Calculated properties

r2SCAN+rVV10 run on parallel GaSe-type AlSe/PtSe2 heterobilayer (AlSe on top) in AbC/BccB stacking, sites lettered from the bottom, anions in capitals, strained to a common lattice (remark: not checked against measurements) finished: vacuum-aligned VBM (upper-side vacuum as zero, at 0.24 of the Γ-to-K path) = -5.665 eV, fraction of the VBM state localized on layer 1 from the bottom = 64 %, fraction of the VBM state localized on layer 2 from the bottom = 36 %, conduction band minimum (CBM) relative to the top-side vacuum level, at 0.48 of the way from Γ to M = -4.243 eV, share of the CBM partial charge density in layer 1 from the bottom = 97 %, share of the CBM partial charge density in layer 2 from the bottom = 3 %
r2SCAN+rVV10//rev-vdW-DF2 run on reaction Mo(CO)2* → Mo(CO)* + CO* on Mo/Si-terminated tetragonal MoSi2(110) (remark: the same calculation in rev-vdW-DF2 missed its lab check) finished: activation energy (Ea) relative to the adsorbed reactant state = 0.77 eV
PBEsol ΔSCF on r2SCAN+rVV10 geometries run on pristine iridium (111) substrate, C atom (bonded to H, 2 C and Ru; one of 7 alike) of intact adsorbed Ru(EtCp)2, coverage 0.98 per nm² (remark: not checked against measurements; partly dissociated, with a bond stretched by over 18%; at best metastable, as a reacted form is lower) finished: core-level C 1s binding-energy shift (relative to C bonded to H, 2 C and Ru in gaseous Ru(EtCp)2, a mean over 7 such atoms, after adding the adsorbate-free surface's work function) = 0.42 eV
r2SCAN ΔSCF on HSE06 geometries run on HfO2 on (001) germanium, Ge atom (bonded to 1 F at 1.78 Å and 3 Ge at 2.45 to 2.46 Å; bonded to the added F; 0.7 Å into the Ge from the interface) at a Ge dangling bond (backed by three Ge) with added F (charge 0; 0.1 Å into the amorphous HfO2 from the interface) in a stack (remark: atoms' shifts narrowly missed their lab check; one small model of the interface; includes a wider rearrangement of the stack; atoms move off their sites) finished: Ge 2p binding energy minus its mean over interior atoms of the germanium without the defect = 0.00 eV
harmonic transition-state theory on r2SCAN+rVV10//rev-vdW-DF2 run on the reaction Si2Cl6* → 2 SiCl3* on Si-terminated NbSi2(10-12) precovered with 6.5 CH3 per nm², 1.53 nm² cell (remark: the same calculation in rev-vdW-DF2 missed its lab check on clean surfaces' barriers; the surface itself rearranges; the layer rearranges into a higher form than its reference, and a lower one may exist; may include a further rebuilding of the surface; any barrier to entering the layer is left out; may be too fast, as any rise to the separated fragments isn't counted; further bonds break past the saddle) finished: common logarithm of the reaction probability per surface collision from the gas phase at 300 °C, layer blocking not included = -19.4
r2SCAN+rVV10 with HSE06 band edges run on rhombohedral Bi2Se3, substitutional Mn impurity at the Bi site (Mn_Bi) (remark: spin-orbit coupling matters here, and is left out; less sure for a partly filled d or f shell; a charge may not be stable; this method missed its lab check) finished: (+/0) defect level above the top of the valence band = 0.02 eV, (+/0) defect level below the bottom of the conduction band = 0.79 eV, (0/-) defect level above the top of the valence band = 0.10 eV, (0/-) defect level below the bottom of the conduction band = 0.71 eV
transition-state theory on RPBE//r2SCAN+rVV10 run on otherwise bare InN(10-10), reaction NH3(g) + CH3* → NH2* + CH4(g) (exchange with a surface group; the molecule's H atom bonds to the surface group's C atom, and the rest of the molecule stays on the surface) at a surface In atom, a neighbouring N bears H, 1.61 nm² cell (remark: not checked against measurements; the barrier may be largely the molecule's release from another site) finished: log10 of the rate in s⁻¹ per unoccupied site for gas-phase reactant at 1 Torr crossing the barrier at 400 °C = -2.5, log10 of the rate in s⁻¹ per unoccupied site for gas-phase reactant at 1 Torr crossing the barrier at 550 °C = -1.7, log10 of the rate in s⁻¹ per unoccupied site for gas-phase reactant at 1 Torr crossing the barrier at 700 °C = -1.1, log10 of the surface reaction rate constant in s⁻¹, starting from the adsorbed state, at 400 °C = 2.5, log10 of the surface reaction rate constant in s⁻¹, starting from the adsorbed state, at 550 °C = 4.4, log10 of the surface reaction rate constant in s⁻¹, starting from the adsorbed state, at 700 °C = 5.7
r²SCAN run on 2H-MoS2, substitutional C impurity at the S site paired with a substitutional C impurity at the S site (C_S–C_S), 2H polytype, at the measured lattice, charge -1, D3h symmetry, local vibrational mode: the 5th highest of 5, mostly of atoms other than the defect's C and C, in a phonon gap finished: maximum kinetic energy distribution (KED) fraction among the 3 molybdenum atoms 2.03 Å from the defect's carbon = 0.23, 2nd largest fractional contribution to the mode kinetic energy among the 3 Mo neighbours 2.03 Å away from the C of the defect = 0.23, kinetic energy fraction of the mode localised on the 3rd largest contributor of the 3 Mo neighbours at 2.03 Å from the defect C = 0.22, kinetic energy distribution (KED) fraction for one of the two C atoms in the defect = 0.02, E_kin(atom)/E_kin(mode) for the other of the two C atoms in the defect = 0.02
r2SCAN with half a core hole run on amorphous InGaZnO4 of low density (4.75 g/cm³), O atom (of a hydroxyl; neighbours Ga at 1.87 Å (which has 4 O), In at 2.21 Å (6 O); H at 0.964 Å; 0.96 Å from the defect) at interstitial H (charge +1; as a hydroxyl; nearest metals Ga at 2.4 Å, In at 2.7 Å, Ga at 3.3 Å, Zn at 3.5 Å and Ga at 3.7 Å), 1 eV broadening, energy scale calibrated to ZnO's measured peak (remark: such values missed their lab check; a learned potential made the glass) finished: oxygen K-edge XAS onset (0.25 Mb cross-section threshold) = 534.62 eV, O K-edge XAS centroid (528–548 eV) = 540.27 eV, energy of the 1st of 2 peaks in the oxygen K-edge X-ray absorption spectrum = 536.7 eV, O K-edge absorption peak energy (2nd of 2 peaks) = 541.3 eV
harmonic transition-state theory on r2SCAN+rVV10//rev-vdW-DF2 run on splitting of surface-bound SiH3Cl into surface-bound SiH3 and Cl on the Co/Si-terminated (100) face of CoSi already carrying 3.4 CH2CHCH2 adsorbates per square nanometer, 1.17 nm² cell (remark: the same calculation in rev-vdW-DF2 missed its lab check on clean surfaces' barriers; the layer rearranges into a higher form than its reference, and a lower one may exist; the slab's lower magnetic state isn't used) finished: log10 kb (s⁻¹ per site, unit coverages) at 300 °C = 2.5, common logarithm of the reaction probability per surface collision from the gas phase at 300 °C, layer blocking not included = -1.2
r²SCAN run on beta-Ga2O3 (C2/m), interstitial O, net spin 1 μB at charge +1 and 0 μB at charge 0 (remark: such barriers missed their lab check, and real ones can be far lower) finished: Eb,n (classical, CC diagram, q = +1 before capture) = 0.14 eV
PBEsol on r2SCAN+rVV10 geometries run on perovskite-type CaTiO3 co-doped on the Ca sublattice with 1 Bi and 1 Na per 8 formula units, lowest arrangement found, stress-free, space group Pm, pseudocubic axes a ≤ b ≤ c (remark: not checked against measurements) finished: avg. Ca Born effective charge (BEC, aa component) = 2.45 e, mean Born effective charge Z*bb of Ca = 2.43 e, mean cc component of the Born effective charge tensor of Ca = 2.55 e, avg. Bi Born effective charge (BEC, aa component) = 4.78 e, mean Born effective charge Z*bb of Bi = 5.09 e, mean cc component of the Born effective charge tensor of Bi = 4.49 e
r²SCAN run on a-In-Zn-O (cation ratio In:Zn = 1:2), O atom (bonded to 2 In and 2 Zn; 3.13 Å from the defect) at an O vacancy with one H 2.9 Å away (charge -1; as H on metal; the missing O was bonded to 4 Zn; the metals nearest to the vacant site are Zn at 1.5 Å, Zn at 1.6 Å, Zn at 1.8 Å, Zn at 2.3 Å and Zn at 3.2 Å) (remark: not checked against measurements; a learned potential made the glass; it may ionize in a larger cell; metals trap two of the electrons, and in HSE06 such forms are almost never as stable as charge +1; without the cell's charged background, about 0.2 eV higher per unit of positive charge; with the core hole its sign may differ) finished: initial-state contribution to the O 1s binding energy shift from the average over O atoms in the defect-free film = 0.52 eV, O 1s binding energy shift in the initial-state approximation, relative to the same atom without the defect = -0.02 eV
HSE06 on r2SCAN+rVV10 geometries run on monoclinic (P21/c) Hf0.5Zr0.5O2 with La on 9.38% of the cation sites and P on 9.38% of the cation sites, stress-free, one quasi-random Hf13Zr13La3P3O64 cell (remark: not checked against measurements) finished: calculated bandgap (counting any defect levels) = 5.23 eV
HSE06 on r2SCAN geometries run on I-doped β-Ga2O3 (C2/m, 5.56% of O sites substituted, 3.2×10²¹ cm⁻³), periodic array of neutral dopants, site beside 3 Ga (1 of them tetrahedral), at the undoped r2SCAN lattice, no spin-orbit coupling (remark: not checked against measurements) finished: EF − EC = 1.818 eV
PBEsol ΔSCF on HSE06 geometries run on amorphous Al2O3/amorphous InGaZnO4 heterostructure, Zn atom (bonded to 4 O at 1.95 to 2.17 Å and 1 F at 2.11 Å; bonded to the added F; 4.0 Å into the amorphous InGaZnO4 from the interface) at Sn on Ga's site with added F (charge 0; 2.8 Å into the amorphous InGaZnO4 from the interface) in a stack (remark: atoms' shifts narrowly missed their lab check; one small model of the interface; includes a wider rearrangement of the stack) finished: ΔBE (Zn 2p, same atom, with defect minus without) = -0.23 eV, Zn 2p core-level shift in the initial-state approximation, with respect to the same atom in the absence of the defect = -0.45 eV, core-hole screening contribution to the Zn 2p shift with respect to the same atom in the absence of the defect = 0.22 eV